Computed values

ωB97M-V//PBE0-D3(BJ) predicts that the gas-phase reaction B(iBu)Cl2 → BHCl2 + Me2C=CH2 (remark: not checked against measurements) has an enthalpy change of the reaction at 298 K of 126.3 kJ/mol, a ΔG (298 K, 1 bar) of 78 kJ/mol, a ΔG (500 K, 1 bar) of 44 kJ/mol and a ΔG (700 K, 1 bar) of 10 kJ/mol. ωB97M-V//PBE0-D3(BJ) predicts that the gas-phase reaction GeCl3(StBu) → GeCl3(SH) + Me2C=CH2 (remark: not checked against measurements) has an enthalpy change of the reaction at 298 K of 81.9 kJ/mol, a ΔG (298 K, 1 bar) of 25 kJ/mol, a ΔG (500 K, 1 bar) of -15 kJ/mol and a ΔG (700 K, 1 bar) of -55 kJ/mol.